gas-phase reaction Hf(N(CH3)2)3Cp + cyclo[NHSiH2NHSiH2] → Hf(NHSiH2NHSiH2(cyclo[CHCHCHCHCH]))(N(CH3)2)3, second reactant: a molecular model of a silazane ring of two Si; surface modeled: silicon nitride
functional: ωB97X-D3(BJ)
internuclear separation of the reacting Hf–C bond in the first reactant: 2.51 Å
Hf–C Mayer bond order in the first reactant (reacting bond): 1.60
Hf partial charge in the first reactant (Hirshfeld scheme): 0.63 e

bimolecular gas-phase exchange HfI₄ + In(CH₃)₃ → Hf(CH₃)I₃ + In(CH₃)₂I
functional: ωB97X-D3(BJ)
length of the new hafnium–carbon bond in the first reaction product: 2.16 Å
Mayer bond index for the Hf-C bond formed in the first product: 1.14
net atomic charge of Hf in the first product by Hirshfeld partitioning: 0.49 e
newly formed In–I bond distance in product 2: 2.66 Å
Mayer bond order of the new In-I bond in the second product: 0.98
charge on the indium centre in the second product by Hirshfeld partitioning: 0.56 e

the gas-phase reaction Hf(CH3)2Cp2 + Si(OH)3(Si(OH)3) → Hf(Si(OH)3)(CH3)2Cp + Si(OH)3(cyclo[CHCHCHCHCH]), second reactant: a molecular model of an oxygen vacancy, which is an Si-Si bond; surface modeled: silica
functional: ωB97X-D3(BJ)
internuclear separation of the reacting Hf–C bond in the first reactant: 2.50 Å
Hf–C Mayer bond order in the first reactant (reacting bond): 1.67
Hf partial charge in the first reactant (Hirshfeld scheme): 0.53 e
length of the reacting Si–Si bond in the second reactant: 2.32 Å
Si–Si Mayer BO (reacting bond of reactant 2): 0.88
q_Hirshfeld(Si) at the reaction site in reactant 2: 0.42 e